We ran DFT (PBEsol) on fluorite-type PtAl<sub>2</sub>(111) (Fm-3m, no. 225) (6.8 Å slab) and found that its E<sub>surf</sub> is 1.33 J/m2.

We ran SevenNet-l3i5 (machine-learned potential) on orthorhombic CsRb<sub>3</sub>K<sub>2</sub>Br<sub>6</sub> (Cmmm, no. 65) and found that its volume is 36.9 Å3/atom.

We ran PBEsol0 on zinc-blende CdTe and found that its calculated band gap E<sub>g</sub> is 1.78 eV. Experiment gives it a band gap of 1.5 eV (sphalerite, at Γ).

We ran DFT (PBEsol) on Au2InSnBi2 (R3m) and found that its unit cell dimension a is 4.719 angstrom, its lattice parameter c is 24.44 angstrom, its mass density is 11.05 g/cm3, its mean nearest-neighbour distance is 2.919 angstrom and its minimum nearest-neighbour distance is 2.898 angstrom.